Within DFT-PBEsol, CrFe3 [R-3m, no. 166] is found to have a density of electronic states g(E) within roughly 0.2 eV on either side of the Fermi level of 1.135 states/eV per atom, a ⟨vF⟩ of 3.047 10⁵ m/s, an electron spin polarization in an energy window around EF of 21.96 % and a maximum local spin moment of 1.963 Bohr magnetons.
Within vdW-DF-cx, Ni3Cu5 [P4mm, no. 99] is found to have a density of electronic states g(E) within roughly 0.2 eV on either side of the Fermi level of 0.922 states/eV per atom.
Within mBEEF, YWF6 [Fm-3m, no. 225] is found to have a density of electronic states g(E) within roughly 0.2 eV on either side of the Fermi level of 1.738 states/eV per atom.
Within optB88-vdW, C54 titanium digermanide [Fddd, no. 70] (uniaxially strained by -1.5% along [010]) is found to have a density of electronic states g(E) within roughly 0.2 eV on either side of the Fermi level of 0.367 states/eV per atom.
Within DFT-r2SCAN, LaPtGa2 [Cmmm, no. 65] (-4.5% biaxial strain parallel to (010)) is found to have a density of electronic states g(E) within roughly 0.2 eV on either side of the Fermi level of 0.503 states/eV per atom and a mean in-plane normal stress in the tension-positive convention of -9.444 GPa.
Within OFR2, Ca2Cr2O5 [P4/mmm, no. 123] (constrained to the Ca2Ti2O5 lattice) is found to have a density of electronic states g(E) within roughly 0.2 eV on either side of the Fermi level of 0.521 states/eV per atom, an electron spin polarization in an energy window around EF of 99.51 % and a maximum local spin moment of 2.700 Bohr magnetons.
MnPd7 [Cmmm, no. 65] was studied in WC, where its density of electronic states g(E) within roughly 0.2 eV on either side of the Fermi level equals 1.551 states/eV per atom, its electron spin polarization in an energy window around EF equals 11.54 % and its maximum local spin moment equals 3.692 Bohr magnetons.
Within DFT-PBEsol, monoclinic NbTe2 [C2/m] is found to have a density of electronic states g(E) within roughly 0.2 eV on either side of the Fermi level of 0.411 states/eV per atom.
Ir4In3Pb3 [P2/m] was studied in DFT-r2SCAN, where its density of electronic states g(E) within roughly 0.2 eV on either side of the Fermi level equals 0.384 states/eV per atom, its Hill shear modulus equals 33.81 GPa, its Young's modulus (Voigt–Reuss–Hill average) equals 93.27 GPa, its ν (Hill average) equals 0.379, its isotropic aggregate VP equals 3.535 km s⁻¹ and its polycrystalline transverse sound velocity equals 1.558 km s⁻¹.
Within DFT-r2SCAN, Pb2TaO4 [I4/mmm, no. 139] is found to have a density of electronic states g(E) within roughly 0.2 eV on either side of the Fermi level of 0.390 states/eV per atom.
HgZn2SeTe2 [C222, no. 21] was studied in r2SCAN-L, where its density of electronic states g(E) within roughly 0.2 eV on either side of the Fermi level equals 0.023 states/eV per atom.
Within DFT-PBEsol, Ba4N4ClF [C2] is found to have a density of electronic states g(E) within roughly 0.2 eV on either side of the Fermi level of 0.436 states/eV per atom.
niobium subcarbide (Nb2C) [P-3m1, no. 164] (+2.25% biaxial strain parallel to (10-10)) was studied in DFT (LDA), where its density of electronic states g(E) within roughly 0.2 eV on either side of the Fermi level equals 0.425 states/eV per atom and its ⟨vF⟩ equals 3.422 10⁵ m/s.
1T-Nb2CS2 (+2.25% [1-100]/[0001] shear strain) was studied in HSE06+D3(BJ), where its density of electronic states g(E) within roughly 0.2 eV on either side of the Fermi level equals 0.235 states/eV per atom.
Within rMS-RPBEl, Y2BiC2 [I4/mmm, no. 139] (constrained to the Y2BiO2 lattice) is found to have a density of electronic states g(E) within roughly 0.2 eV on either side of the Fermi level of 0.715 states/eV per atom.
Within DFT-PBEsol, dinickel boride (Ni2B) [I4/mcm, no. 140] is found to have a density of electronic states g(E) within roughly 0.2 eV on either side of the Fermi level of 0.607 states/eV per atom.
Within DFT-HSE06, ScPd2Ga4 [R-3m, no. 166] (uniaxially strained by -1% along [11-20]) is found to have a density of electronic states g(E) within roughly 0.2 eV on either side of the Fermi level of 0.272 states/eV per atom, a ΔE vs. the undeformed cell of 0.524 meV/atom and a uniaxial normal stress (compression negative) of -1.053 GPa.
Within rev-vdW-DF2, HfTe2 [P63mc] (+1.6% biaxial strain in the (0001) plane, other dimensions held) is found to have a density of electronic states g(E) within roughly 0.2 eV on either side of the Fermi level of 0.274 states/eV per atom, a ΔE vs. the undeformed cell of 3.601 meV/atom and a mean in-plane normal stress in the tension-positive convention of 1.233 GPa.
HgTlAsSe [R3m] was studied in DFT-HSE06, where its density of electronic states g(E) within roughly 0.2 eV on either side of the Fermi level equals 0.025 states/eV per atom.
Ag2Tl [Cmcm, no. 63] was studied in OFR2, where its density of electronic states g(E) within roughly 0.2 eV on either side of the Fermi level equals 0.275 states/eV per atom.
NbPt3 [Pmmn, no. 59] was studied in DFT (LDA), where its density of electronic states g(E) within roughly 0.2 eV on either side of the Fermi level equals 0.611 states/eV per atom.
Bi3S4 [R-3m, no. 166] (+1.6% biaxial strain parallel to (0001)) was studied in vdW-DF-cx, where its density of electronic states g(E) within roughly 0.2 eV on either side of the Fermi level equals 0.334 states/eV per atom.
Within rMGGAC, W2VS4Te2 [P3m1, no. 156] is found to have a density of electronic states g(E) within roughly 0.2 eV on either side of the Fermi level of 0.200 states/eV per atom, an electron spin polarization in an energy window around EF of -86.80 % and a maximum local spin moment of 0.840 Bohr magnetons.
Ni2AgCu5 [C2/m] was studied in DFT-HSE06, where its density of electronic states g(E) within roughly 0.2 eV on either side of the Fermi level equals 0.243 states/eV per atom, its electron spin polarization in an energy window around EF equals -15.51 % and its maximum local spin moment equals 0.875 Bohr magnetons.